glassy Si–Al–Mg–O (21.2 at.% Si, 8.6 at.% Al, 7.4 at.% Mg and 62.8 at.% O)
functional: r2SCAN
remark: a learned potential made the glass
computed gap with tail states: 4.665 eV

glassy Ti–Ta–Ge–Nb–O (15.2 at.% Ti, 7.9 at.% Ta, 6.3 at.% Ge, 2.2 at.% Nb and 68.4 at.% O)
functional: r2SCAN+rVV10
remark: a learned potential made the glass
density: 5.10 g/cm³